DFT results

According to transition-state theory on optB88-vdW//r2SCAN+rVV10, MoO2Cl2 adsorbed on a full inhibitor layer of butanethiol (bound by BuSH + OH* → C4H9S* + H2O; 5.5 per nm²), less one molecule per cell, on hydroxylated wz-ZnO(0001) slab with a bridging OH surface density of 5.6 nm⁻² (1.44 nm² cell, gas at 10 Pa) (remark: not checked against measurements; it binds more strongly between the inhibitors; rates may be too high at low temperature; the polar slab has an unscreened field; with estimated vibrations) has a log10 of the equilibrium fractional coverage of the molecular (non-dissociated) precursor state at 400 °C, ignoring its reactions of -9.6. At the transition-state theory on r2SCAN+rVV10 level, the reaction Ru(C5H5)* + H2 → RuH* + CpH on amorphous Al2O3 with 7.2 OH per nm², carrying the product of O-H* + RuCp2 → O-Ru(C5H5)* + CpH (1.11 nm² cell, gas at 10 Pa) (remark: not checked against measurements; a bond of the adsorbed molecule is much longer than in the gas; a lower path may exist; one patch of a glass that a learned potential made; the product can fall back, so it assumes a further step that takes 1 s; the slab has a lower form; with estimated vibrations) shows a log10 of the net turnover frequency in s⁻¹ at 150 °C, neglecting competing reactions of -15.1, a log10 of the net turnover frequency in s⁻¹ at 250 °C, neglecting competing reactions of -14.4, a log10 of the net turnover frequency in s⁻¹ at 350 °C, neglecting competing reactions of -14.0 and a log10 of the net turnover frequency in s⁻¹ at 450 °C, neglecting competing reactions of -13.7. At the transition-state theory on rev-vdW-DF2//r2SCAN+rVV10 level, the reaction O-H* + Hf(NO3)4 → O-Hf(NO3)3* + HNO3 on wurtzite-type CoO(0001) surface with a bridging OH coverage of 5.7 nm⁻² (model of the native oxide of Co) (1.40 nm² cell, gas at 10 Pa) (remark: this method missed its lab check on sticking probabilities; a lower path may exist; includes a rearrangement of the surface; the adsorbed molecule has a nearly broken bond; this method nearly closes the oxide's gap; with estimated vibrations) shows a log10 of the rate constant from the adsorbed state in s⁻¹ at 250 °C of -0.2. At the transition-state theory on rev-vdW-DF2//r2SCAN+rVV10 level, the reaction O-H* + Y(MeCp)3 → O-Y(MeCp)2* + MeCpH (Y(MeCp)3 = tris(methylcyclopentadienyl)yttrium) on a-HfO2 with a surface OH coverage of 6.7 per nm² (1.19 nm² cell, gas at 10 Pa) (remark: this method missed its lab check on sticking probabilities; a lower path may exist; crowded by its periodic images; one patch of a glass that a learned potential made) shows an E_a(from adsorbed state, 250 °C) in the Arrhenius rate law of 0.36 eV and a log10 of the rate constant from the adsorbed state in s⁻¹ at 250 °C of 9.1. According to r2SCAN+rVV10, the reaction MoCl5 → MoCl4* + Cl* at a full inhibitor layer of butanethiol (bound by BuSH → C4H9S* + ½ H2; 7.0 per nm²) on clean Rh(111) (0.99 nm² cell) (remark: not checked against measurements; a structure isn't fully relaxed; a surface atom is drawn up, over an unknown barrier; from a constrained structure, not a true saddle; r2SCAN+rVV10's magnetism here may be an artefact) has an apparent activation energy relative to the separated reactants of 3.43 eV and a shift of the transition-state energy by the inhibitor, inhibited less uninhibited surface, each at its best site of 8.36 eV. According to transition-state theory on r2SCAN+rVV10, the reaction Mo(CO)6 → Mo(CO)5* + CO* at a full inhibitor layer of butylphosphonic acid (bound by BuPO3H2 → PC4H10O3* + ½ H2; 5.6 per nm²), less one molecule per cell, on bare TiN(100) surface (1.78 nm² cell, gas at 10 Pa) (remark: not checked against measurements; a surface atom is drawn up, over an unknown barrier; from a constrained structure, not a true saddle; its electronic state is in doubt; the final products' energy is unknown; with estimated vibrations) has a log10 of the net turnover frequency in s⁻¹ at 150 °C, neglecting competing reactions of -62.6, a log10 of the net turnover frequency in s⁻¹ at 250 °C, neglecting competing reactions of -51.0 and a log10 of the net turnover frequency in s⁻¹ at 350 °C, neglecting competing reactions of -43.1. At the transition-state theory on rev-vdW-DF2//r2SCAN+rVV10 level, H2O adsorbed on a full inhibitor layer of CF3COOH (bound by CF3COOH → C2OF3* + O* + ½ H2; 3.4 per nm²) on clean W(110) (1.48 nm² cell, gas at 10 Pa) (remark: r2SCAN+rVV10 missed its lab check on layers' densities and losses) shows a log10 of the equilibrium fractional coverage of the molecular (non-dissociated) precursor state at 250 °C, ignoring its reactions of -5.0. At the transition-state theory on ωB97M-V//r2SCAN+rVV10 level, the reaction OMe* + MoOCl4 → Cl* + MoOCl3(OMe) on low-cristobalite SiO2(101) carrying 4.9 surface-bound OCH3 species per nm² (1.63 nm² cell, gas at 10 Pa) (remark: r2SCAN+rVV10 missed its lab check on sticking probabilities) shows a log10 of the net turnover frequency in s⁻¹ at 150 °C, neglecting competing reactions of -10.5, a log10 of the net turnover frequency in s⁻¹ at 250 °C, neglecting competing reactions of -8.8, a log10 of the net turnover frequency in s⁻¹ at 350 °C, neglecting competing reactions of -7.6 and a log10 of the net turnover frequency in s⁻¹ at 450 °C, neglecting competing reactions of -6.8. At the transition-state theory on rev-vdW-DF2//r2SCAN+rVV10 level, the reaction Ta(NtBu)(NMe2)3 → Ta(NtBu)(NMe2)2* + NMe2* (Ta(NtBu)(NMe2)3 = (tert-butylimido)tris(dimethylamido)tantalum) at a full inhibitor layer of butanethiol (bound by BuSH → C4H9S* + ½ H2; 5.7 per nm²) on clean Ru(0001) (1.57 nm² cell, gas at 10 Pa) (remark: not checked against measurements; a surface atom is drawn up, over an unknown barrier; from a constrained structure, not a true saddle; with estimated vibrations) shows a log10 of the rate constant from the adsorbed state in s⁻¹ at 250 °C of -62.4. At the HSE06-D3(BJ)//r2SCAN+rVV10 level, tetrakis(dimethylamido)hafnium adsorbed on a full inhibitor layer of 3-hexyne (bound by hexyne + H* → C6H11*; 2.7 per nm²) on amorphous WO3 with 4.1 OH per nm² (a model of tungsten's native oxide) (1.46 nm² cell) (remark: not checked against measurements; a structure isn't fully relaxed; one patch of a glass that a learned potential made) shows a molecular adsorption energy (negative if bound) of -0.70 eV. According to rev-vdW-DF2//r2SCAN+rVV10, tricarbonyl(trimethylenemethane)ruthenium adsorbed on a full inhibitor layer of butanethiol (bound by BuSH → C4H9S* + ½ H2; 5.0 per nm²), less one molecule per cell, on molybdenum (110) surface with an ordered (2×1) oxygen adlayer in three-fold hollows at half-monolayer coverage (1.82 nm² cell) (remark: not checked against measurements; the reference layer relaxed to a lower form) has a molecular adsorption energy (negative if bound) of -0.38 eV. At the transition-state theory on r2SCAN+rVV10 (no better than guessing on published processes) level, the initial uptake of bis(ethylcyclopentadienyl)ruthenium with no inhibitor on bare Ru(0001) versus hydroxylated hexagonal La2O3(0001), with 10.0 OH per nm² (precursor at 10 Pa) (remark: this method missed its lab check on sticking probabilities; first steps on ideal surfaces, not a film's selectivity; the slab has a lower form; this approach missed its lab check on selectivity; uptake on Ru(0001) may be too high) shows a log10 of the Ru(0001)/La2O3 uptake rate ratio at 150 °C of 20.8, a log10 of the Ru(0001)/La2O3 uptake rate ratio at 250 °C of 17.8 and a log10 of the Ru(0001)/La2O3 uptake rate ratio at 350 °C of 15.8. According to transition-state theory on ωB97M-V//r2SCAN+rVV10 (no better than guessing on published processes), the initial uptake of tricarbonyl(2,3-dimethylbutadiene)ruthenium with no inhibitor on Si(110), with one H on each top Si atom versus methylated amorphous SiO2 (a model of SiOCH), with 2.8 Si-CH3 and 1.4 OH per nm² (precursor at 10 Pa) (remark: r2SCAN+rVV10 missed its lab check on sticking probabilities; first steps on ideal surfaces, not a film's selectivity; one patch of a glass that a learned potential made; the slab may have a lower form; this approach missed its lab check on selectivity; uptake on SiOCH may be too low) has a log10 of the uptake rate on H-terminated Si(110) over that on SiOCH at 150 °C of -3.9. At the r2SCAN+rVV10 level, the reaction MoF6 → MoF5* + F* on hydroxylated (0001) face of hexagonal La2O3 at an areal OH density of 10.0 nm⁻² (1.20 nm² cell) (remark: other bonds change too; the slab has a lower form; the surface has many forms, and lower ones may exist) shows a net Bader charge of the reacting La atom at the TS of 2.11 e, a net Bader charge of the reacting O atom at the TS of -0.96 e, a net Bader charge of the reacting Mo atom at the TS of 3.07 e and a net Bader charge of the reacting F atom at the TS of -0.78 e. At the transition-state theory on optB88-vdW//r2SCAN+rVV10 level, the reaction HfCl4 → HfCl3* + Cl* at a full inhibitor layer of octylphosphonic acid (bound by OctPO3H2 → PC8H18O3* + ½ H2; 5.4 per nm²), less one molecule per cell, on clean Cu(111) (1.48 nm² cell, gas at 10 Pa) (remark: not checked against measurements; from a constrained structure, not a true saddle; the inhibitors move aside, over an unknown barrier; the reference layer relaxed to a lower form; the top may be a constrained point on the way into the layer; with estimated vibrations) shows a log10 of the rate constant from the adsorbed state in s⁻¹ at 250 °C of -3.2. According to transition-state theory on r2SCAN+rVV10, the reaction MoF4(μ-O)* + H2 → MoHF3(μ-O)* + HF on Si(100)-(2×1), with one H on each dimer atom, carrying the product of MoOF4 → MoOF4* (with new covalent bonds, with further changes of bonds) (1.18 nm² cell, gas at 10 Pa) (remark: not checked against measurements; other bonds change too; the precursor's own reaction is doubtful) has an activation energy from the local Arrhenius slope for gaseous product desorption at 250 °C of 0.29 eV, a log10 of the attempt frequency for desorption of the volatile product in s⁻¹ at 250 °C of 15.6 and a log10 of the desorption rate constant of the gaseous product in s⁻¹ at 250 °C of 12.8. At the transition-state theory on rev-vdW-DF2//r2SCAN+rVV10 level, the reaction Ge-H* + PH2(tBu) → Ge-PH2* + isobutane (PH2(tBu) = (tert-butyl)phosphine) on (2×1)-reconstructed Si0.5Ge0.5(100) with each dimer atom capped by one H (1.22 nm² cell, gas at 10 Pa) (remark: this method missed its lab check on sticking probabilities; a lower path may exist; a structure isn't fully relaxed; one random arrangement of the alloy; with estimated vibrations) shows a log10 of the net turnover frequency in s⁻¹ at 150 °C, neglecting competing reactions of -28.1, a log10 of the net turnover frequency in s⁻¹ at 250 °C, neglecting competing reactions of -22.7, a log10 of the net turnover frequency in s⁻¹ at 350 °C, neglecting competing reactions of -19.1 and a log10 of the net turnover frequency in s⁻¹ at 450 °C, neglecting competing reactions of -16.4. At the r2SCAN+rVV10 level, the reaction [C8H17O3P]H* + HfCl4 → [C8H17O3P]HfCl3* + HCl at a full inhibitor layer of octylphosphonic acid (bound by OctPO3H2 + NH2* → PC8H18O3* + NH3; 4.3 per nm²), less one molecule per cell, on a-Si3N4 with 4.3 NH2/nm² and 4.3 NH/nm² (1.16 nm² cell) (remark: not checked against measurements; from a constrained structure, not a true saddle; its edge-sharing tetrahedra may be unusually reactive; one patch of a glass that a learned potential made; the reference layer relaxed to a lower form; the slab has a lower form; the top may be a constrained point on the way into the layer) shows an apparent activation energy relative to the separated reactants of -0.18 eV. According to transition-state theory on HSE06-D3(BJ)//r2SCAN+rVV10, H2 adsorbed on a-TiO2 (4.1 OH nm⁻²) holding the O-Ru(C5H5)(CO)2* left by the reaction of dicarbonyl(cyclopentadienyl)ethylruthenium with O-H*, which releases C2H6 (1.46 nm² cell) (remark: not checked against measurements; one patch of a glass that a learned potential made) has a base-10 logarithm of the rate constant for desorption of the intact molecule in s⁻¹ at 150 °C of 12.9, a base-10 logarithm of the rate constant for desorption of the intact molecule in s⁻¹ at 250 °C of 13.0, a base-10 logarithm of the rate constant for desorption of the intact molecule in s⁻¹ at 350 °C of 13.0 and a base-10 logarithm of the rate constant for desorption of the intact molecule in s⁻¹ at 450 °C of 13.0. According to transition-state theory on optB88-vdW//r2SCAN+rVV10, tricarbonyl(trimethylenemethane)ruthenium adsorbed on a full inhibitor layer of (dimethylamino)trimethylsilane (bound by SiMe3(NMe2) → SiC5H14N* + H*; 2.7 per nm²) on bare CoSi2(111), ending in a Si-Co-Si trilayer (1.10 nm² cell, gas at 10 Pa) (remark: not checked against measurements; with estimated vibrations) has a log10 of the equilibrium fractional coverage of the molecular (non-dissociated) precursor state at 250 °C, ignoring its reactions of -8.1. According to HSE06-D3(BJ)//r2SCAN+rVV10, the reaction Si2H6 → SiH2(SiH3)* + H* on dimerized Ge(100)-(2×1) surface saturated with one H atom per dimer atom (1.28 nm² cell) (remark: r2SCAN+rVV10 missed its lab check on barriers) has an energy barrier with respect to the adsorbed state of 2.00 eV and an apparent activation energy relative to the separated reactants of 1.43 eV. According to transition-state theory on HSE06-D3(BJ)//r2SCAN+rVV10, the reaction Ru(tmm)(CO)3 → Ru(tmm)(CO)2* + CO (Ru(tmm)(CO)3 = tricarbonyl(trimethylenemethane)ruthenium) at a full inhibitor layer of butanethiol (bound by BuSH + OH* → C4H9S* + H2O; 4.1 per nm²), less one molecule per cell, on amorphous MoO3 with 4.1 OH per nm² (a model of molybdenum's native oxide) (1.46 nm² cell, gas at 10 Pa) (remark: not checked against measurements; from a constrained structure, not a true saddle; one patch of a glass that a learned potential made; with estimated vibrations) has a log10 of the net turnover frequency in s⁻¹ at 150 °C, neglecting competing reactions of -18.9, a log10 of the net turnover frequency in s⁻¹ at 250 °C, neglecting competing reactions of -15.2 and a log10 of the net turnover frequency in s⁻¹ at 350 °C, neglecting competing reactions of -12.7. According to rev-vdW-DF2//r2SCAN+rVV10, tetrakis(dimethylamido)hafnium adsorbed on a full inhibitor layer of butanal (bound by butanal → C4H7O* + ½ H2; 6.1 per nm²), less one molecule per cell, on clean Co(0001) (1.47 nm² cell) (remark: not checked against measurements; the reference layer relaxed to a lower form) has a molecular adsorption energy (negative if bound) of -0.56 eV. According to transition-state theory on rev-vdW-DF2//r2SCAN+rVV10, the reaction Mo(CO)2(NO)* + H2 → MoH(CO)2(NO)* + H* (with that H on an atom that held the fragment) on hydroxylated monoclinic ZrO2(-111), with 4.5 bridging OH per nm², carrying the product of O-H* + Mo(MeCp)(CO)2(NO) → O-Mo(CO)2(NO)* + MeCpH (1.33 nm² cell, gas at 10 Pa) (remark: not checked against measurements; the reference surface relaxed to a lower form) has an E_a(from adsorbed state, 250 °C) in the Arrhenius rate law of 0.54 eV, a log10 of the rate constant from the adsorbed state in s⁻¹ at 250 °C of 4.2, a log10 of the backward rate constant (s⁻¹) at 250 °C of 2.1 and a log10 of the one-way (forward) rate per site in s⁻¹ at 250 °C, with no reverse reaction of -2.9.